crystal	system	method	remark	C_Q (e²qQ/h) of ¹⁷O [MHz]
underdense amorphous InGaZnO4 of density 4.75 g/cm³	O atom (bonded to 1 In and 2 Zn at 1.91 to 2.09 Å), quenched structure 2, no defects	r2SCAN with semicore states	such values missed their lab check; a learned potential made the glass	5.15